Calculated properties

Heusler MgPd2In; PET-OMat-S (machine-learned potential); min. optical phonon freq. at Γ (imag. as negative) 97.23 cm^-1
Pb2 S1 Se1, atomically thin sheet, in-plane uniaxial ε = -1%, ⊥ shortest lattice translation; PET-OMat-S (machine-learned potential); min. optical phonon freq. at Γ (imag. as negative) 24.19 cm^-1
Al2 Ga1 In1 O6 (#146); LDA; min. optical phonon freq. at Γ (imag. as negative) 163.8 cm^-1
zirconium diselenide, atomically thin sheet; PBEsol; min. optical phonon freq. at Γ (imag. as negative) 102.5 cm^-1
wurtzite BP (P63mc), +1% biaxial strain in the (0001) plane; LDA; min. optical phonon freq. at Γ (imag. as negative) 216.7 cm^-1
SnSi2Ge3 (P3m1); SevenNet-l3i5 (machine-learned potential); min. optical phonon freq. at Γ (imag. as negative) 53.27 cm^-1
hexagonal close-packed zirconium, -3.6% (0001) biaxial strain; ADP (force field); min. optical phonon freq. at Γ (imag. as negative) 78.00 cm^-1
Na3 S1 Se5 Y3 (#8), at 4 GPa; r2SCAN; min. optical phonon freq. at Γ (imag. as negative) 87.71 cm^-1; one-third of the trace of the high-frequency dielectric tensor 5.522; static refractive index n(0) averaged over directions 2.350
O6 Re1 W1, atomically thin sheet, strained +4.8% along both in-plane axes; PBE; min. optical phonon freq. at Γ (imag. as negative) -241.8 cm^-1
Ge1 Si6 Sn1 (#111); PET-OMat-S (machine-learned potential); min. optical phonon freq. at Γ (imag. as negative) 79.75 cm^-1
Cd3MgTe2Se2 (Pm); PET-OMAD-S (machine-learned potential); min. optical phonon freq. at Γ (imag. as negative) 27.05 cm^-1
Ba1 Hf1 O6 Pb1 Sr1 (#25); r2SCAN (remark: doubtful); min. optical phonon freq. at Γ (imag. as negative) -119.4 cm^-1
Al10 Co1 Mo1 (#148); EAM (force field) (remark: doubtful: it relaxed to a cell whose proportions differ from the given one's by over 8%); min. optical phonon freq. at Γ (imag. as negative) 64.36 cm^-1
Ba2 O9 Pb3 Sr1 (#6); MACE-MPA-0 (machine-learned potential); min. optical phonon freq. at Γ (imag. as negative) 20.20 cm^-1
fct CoPt; PET-OMat-S (machine-learned potential); min. optical phonon freq. at Γ (imag. as negative) 151.0 cm^-1
hexagonal lanthanum(III) oxide; PBEsol; min. optical phonon freq. at Γ (imag. as negative) 104.0 cm^-1; one-third of the trace of the high-frequency dielectric tensor 4.868; static refractive index n(0) averaged over directions 2.206; refractive index difference ne − no -0.020 [measured: electronic permittivity 4 (refractive index squared), refractive index 1.89 (at 2000 nm)]
Ga2 Ge1 Mg1 N4 (#82), +1.5% (001) biaxial strain; PET-OMat-S (machine-learned potential); min. optical phonon freq. at Γ (imag. as negative) 198.2 cm^-1
Ge5 Si3 (#156), -3.6% [0001] uniaxial strain; PBEsol; min. optical phonon freq. at Γ (imag. as negative) 46.20 cm^-1
MgH2 (P42/mnm), at 16 GPa; PBEsol; min. optical phonon freq. at Γ (imag. as negative) -376.1 cm^-1
zinc(II) oxide, +2.4% [0001] uniaxial strain; PBE; min. optical phonon freq. at Γ (imag. as negative) 93.31 cm^-1
B7 Ga1 N4 P4 (#25); GFN1-xTB (tight binding); min. optical phonon freq. at Γ (imag. as negative) -251.3 cm^-1
Mo2 W1 (#164), -1.5% [0001] uniaxial strain; PBEsol; min. optical phonon freq. at Γ (imag. as negative) 173.7 cm^-1
O8 Si3 Sn1 (#71); PBEsol; min. optical phonon freq. at Γ (imag. as negative) 120.4 cm^-1; one-third of the trace of the high-frequency dielectric tensor 3.732; static refractive index n(0) averaged over directions 1.932
selenium (#152), +1.2% (0001) biaxial strain; PBE+D3(BJ); min. optical phonon freq. at Γ (imag. as negative) 124.5 cm^-1